DFT results

Formula, Symmetry, Case, Method, Remark, Result
RbScHf2O6, P4/mmm, -, MACE-MPA-0 (machine-learned potential), -, bulk modulus 132 GPa
Ta2Pd2GeSi, Pmc21, -, r2SCAN+D3(BJ)-ATM, doubtful: it includes the strain energy of another functional's geometry, E_f -0.54 eV per atom
Bi2O2Se, "I4/mmm, No. 139", +1.5% shear strain between [001] and [100], PET-OMAD-S+D3(BJ) (machine-learned potential), -, strain energy 0.300 meV per atom; shear stress σs 0.372 GPa
IrAuF6, R-3, -, SevenNet-0 (machine-learned potential), doubtful: it relaxed to a cell whose proportions differ from the given one's by over 8%, E_f -1.21 eV per atom
Zr6Mo, R-3, -, PET-OMat-S (machine-learned potential), without LO-TO splitting, highest optical phonon frequency at Γ 171 cm-1
HfZrTi2Nb4Ge4, "Amm2, No. 38", +2% uniaxial strain along [100], MACE-MPA-0 (machine-learned potential), -, cell volume per atom 18.2 A^3/atom
PbTi2SnO6, Amm2, -, DFT (PBEsol), doubtful, average electron effective mass 1.09 mₑ
Y3CoAg2, P4/mmm, -, MACE-MPA-0 (machine-learned potential), -, G_VRH 30.85 GPa; Young's modulus (Voigt–Reuss–Hill average) 80.50 GPa; C11 119.6 GPa; C12 43.06 GPa; C13 50.47 GPa; C33 94.05 GPa